{"compound": "amorphous HfO2 with 6.7×10¹⁴ OH/cm²", "system": "reaction ZrCl4 → ZrCl3* + Cl*, 1.19 nm² cell", "method": "r2SCAN+rVV10", "remark": "one patch of a glass that a learned potential made", "dTS(Zr–O) of the bond formed in the reaction [Å]": 2.05, "dTS(Cl–Hf) of the bond formed in the reaction [Å]": 2.76, "dTS(Zr–Cl) of the bond cleaved in the reaction [Å]": 3.60, "TS imaginary frequency (lower bound) [cm^-1]": 71}